Formula; Case; Functional; Remark; Q − Q_self for the vacancy hop, with Ti as the self-diffusing atom (barrier difference less binding) [eV]
substitutional Y on the Ti site in amorphous Ti35Al15N50; site-averaged; DFT-r2SCAN; "not checked against measurements; a learned potential made the glass; other atoms move most in some hops; some hops end in hardly any well; only 1 site gave a value; sites were chosen for an easy hop of the host's atom"; -1.28
substitutional Au on the Ti site in amorphous TiN; site-averaged; RPBE on r2SCAN geometries; "not checked against measurements; a learned potential made the glass; some hops differ from the host atom's; other atoms move most in some hops; some hops don't start from their lowest state; only 2 sites gave a value; sites were chosen for an easy hop of the host's atom"; -1.21
substitutional Mg on the Ti site in amorphous TiSi; site-averaged; PBEsol on r2SCAN geometries; "not checked against measurements; a learned potential made the glass; only 2 sites gave a value; sites were chosen for an easy hop of the host's atom"; -0.82
substitutional Ga on the Ti site in amorphous TiB2; site-averaged; PBEsol on r2SCAN geometries; "not checked against measurements; a learned potential made the glass; some hops end in hardly any well; some hops differ from the host atom's; sites were chosen for an easy hop of the host's atom"; -1.34